DFT results

| Compound | Functional | Remark | Result |
|---|---|---|---|
| a single Mg adatom at a B step (with a triangular microfacet) of Mg(0001) | transition-state theory on r2SCAN+rVV10 | this method missed its lab check on barriers; only a scale, as the barrier is under 3 kT | rate per path of hopping on the terrace (25 °C) 1e+12 s⁻¹; rate per path of hopping on the terrace (100 °C) 1.1e+12 s⁻¹; rate per path of hopping on the terrace (250 °C) 1.3e+12 s⁻¹; rate per path of hopping on the terrace (400 °C) 1.3e+12 s⁻¹ |
| single Nb adatom at a triangular-microfacet step edge (B step) on the (0001) face of Zn | transition-state theory on r2SCAN+rVV10 | this method missed its lab check on barriers; the prefactor is assumed, and may be tenfold off | rate per path of hopping on the terrace (25 °C) 3.7 s⁻¹; rate per path of hopping on the terrace (100 °C) 1300 s⁻¹; rate per path of hopping on the terrace (250 °C) 1.2e+06 s⁻¹; rate per path of hopping on the terrace (400 °C) 5.4e+07 s⁻¹ |
| Mg/Nb(110), single adatom at a close-packed step | transition-state theory on r2SCAN+rVV10 with PBEsol's prefactor | this method missed its lab check on barriers; the program warned about an electronic state; the slab's magnetism may be an artefact; only a scale, as the barrier is under 3 kT | rate per path of hopping on the terrace (100 °C) 1.2e+11 s⁻¹; rate per path of hopping on the terrace (250 °C) 2.6e+11 s⁻¹; rate per path of hopping on the terrace (400 °C) 3.9e+11 s⁻¹ |
| a single Mg adatom at an A step (with a square microfacet) of Au(111) | transition-state theory on RPBE with r2SCAN+rVV10's prefactor | the same calculation in r2SCAN+rVV10 missed its lab check on barriers; the adatom is metastable, as it's lower once it enters or rearranges the surface; only a scale, as the barrier is under 3 kT | rate per path of hopping on the terrace (100 °C) 1.5e+11 s⁻¹; rate per path of hopping on the terrace (250 °C) 3.2e+11 s⁻¹; rate per path of hopping on the terrace (400 °C) 4.8e+11 s⁻¹ |
| single Co adatom at a triangular-microfacet step edge (B step) on the (0001) face of Ti | transition-state theory on RPBE with PBEsol's prefactor | the same calculation in r2SCAN+rVV10 missed its lab check on barriers | rate per path of hopping on the terrace (25 °C) 3.7e+09 s⁻¹; rate per path of hopping on the terrace (100 °C) 1.4e+10 s⁻¹; rate per path of hopping on the terrace (250 °C) 6.7e+10 s⁻¹ |
| Fe/Ta(110), single adatom at a close-packed step | transition-state theory on RPBE with PBEsol's prefactor | the same calculation in r2SCAN+rVV10 missed its lab check on barriers | rate per path of hopping on the terrace (25 °C) 89000 s⁻¹; rate per path of hopping on the terrace (100 °C) 2.8e+06 s⁻¹; rate per path of hopping on the terrace (250 °C) 1.4e+08 s⁻¹; rate per path of hopping on the terrace (400 °C) 1.3e+09 s⁻¹ |
| a single Ni adatom at an A step (with a square microfacet) of Re(0001) | transition-state theory on PBEsol with r2SCAN+rVV10's prefactor | the same calculation in r2SCAN+rVV10 missed its lab check on barriers | rate per path of hopping on the terrace (25 °C) 690000 s⁻¹; rate per path of hopping on the terrace (100 °C) 1.6e+07 s⁻¹; rate per path of hopping on the terrace (250 °C) 5.5e+08 s⁻¹; rate per path of hopping on the terrace (400 °C) 4e+09 s⁻¹ |
| a single Mn adatom at a B step (with a triangular microfacet) of Hf(0001) | transition-state theory on RPBE with PBEsol's prefactor | the same calculation in r2SCAN+rVV10 missed its lab check on barriers; functionals disagree on its spin | rate per path of hopping on the terrace (25 °C) 4.7e+10 s⁻¹ |
| homoepitaxial V adatom at a close-packed step on V(110) | transition-state theory on PBEsol | the same calculation in r2SCAN+rVV10 missed its lab check on barriers; functionals disagree on its spin | rate per path of hopping on the terrace (25 °C) 3.7e+10 s⁻¹; rate per path of hopping on the terrace (100 °C) 8.5e+10 s⁻¹ |
| Pd/Pt(100), single adatom at a close-packed step | transition-state theory on RPBE with r2SCAN+rVV10's prefactor | the same calculation in r2SCAN+rVV10 missed its lab check on barriers | rate per path of hopping on the terrace (25 °C) 2.0 s⁻¹; rate per path of hopping on the terrace (100 °C) 540 s⁻¹; rate per path of hopping on the terrace (250 °C) 320000 s⁻¹; rate per path of hopping on the terrace (400 °C) 1.1e+07 s⁻¹ |
| single copper adatom at an A-type step, with its square microfacet, on Ag(111) | transition-state theory on RPBE with r2SCAN+rVV10's prefactor | the same calculation in r2SCAN+rVV10 missed its lab check on barriers; only a scale, as the barrier is under 3 kT | rate per path of hopping on the terrace (25 °C) 1.2e+11 s⁻¹; rate per path of hopping on the terrace (100 °C) 2.2e+11 s⁻¹; rate per path of hopping on the terrace (250 °C) 4.1e+11 s⁻¹; rate per path of hopping on the terrace (400 °C) 5.8e+11 s⁻¹ |
| single chromium adatom at an A-type step, with its square microfacet, on Rh(111) | transition-state theory on r2SCAN+rVV10 with PBEsol's prefactor | this method missed its lab check on barriers; the slab's magnetism may be an artefact | rate per path of hopping on the terrace (25 °C) 6.1e+10 s⁻¹; rate per path of hopping on the terrace (100 °C) 1.3e+11 s⁻¹ |
| single aluminum adatom at an A-type step, with its square microfacet, on Ir(111) | transition-state theory on r2SCAN+rVV10 | this method missed its lab check on barriers | rate per path of hopping on the terrace (25 °C) 1.5e+08 s⁻¹; rate per path of hopping on the terrace (100 °C) 1.2e+09 s⁻¹; rate per path of hopping on the terrace (250 °C) 1.3e+10 s⁻¹; rate per path of hopping on the terrace (400 °C) 4.8e+10 s⁻¹ |
| single hafnium adatom at an A-type step, with its square microfacet, on Ru(0001) | transition-state theory on RPBE with PBEsol's prefactor | the same calculation in r2SCAN+rVV10 missed its lab check on barriers | rate per path of hopping on the terrace (25 °C) 1.1e+07 s⁻¹; rate per path of hopping on the terrace (100 °C) 1.2e+08 s⁻¹; rate per path of hopping on the terrace (250 °C) 1.9e+09 s⁻¹; rate per path of hopping on the terrace (400 °C) 8.8e+09 s⁻¹ |
| Co/Pd(100), single adatom at a close-packed step | transition-state theory on r2SCAN+rVV10 with PBEsol's prefactor | this method missed its lab check on barriers; the slab's magnetism may be an artefact | rate per path of hopping on the terrace (25 °C) 0.00059 s⁻¹; rate per path of hopping on the terrace (100 °C) 0.90 s⁻¹; rate per path of hopping on the terrace (250 °C) 3800 s⁻¹; rate per path of hopping on the terrace (400 °C) 400000 s⁻¹ |
| single gold adatom at an A-type step, with its square microfacet, on Zr(0001) | transition-state theory on PBEsol | the same calculation in r2SCAN+rVV10 missed its lab check on barriers | rate per path of hopping on the terrace (25 °C) 2.6e+09 s⁻¹; rate per path of hopping on the terrace (100 °C) 9.2e+09 s⁻¹; rate per path of hopping on the terrace (250 °C) 3.9e+10 s⁻¹ |